Calculated properties

Q: What does PBEsol give for pseudomorphic Co on clean cubic TaN(100) (remark: the same calculation in r2SCAN+rVV10 missed its lab check on wetting; a layer relaxed to another structure in this method; a soft, vacancy-free slab, unlike the real crystal; the slab's layers can slide, which moves energies by 0.2 eV)?
A: The energy change per atom on transferring metal from its unstrained bulk to monolayer 3 is 0.18 eV.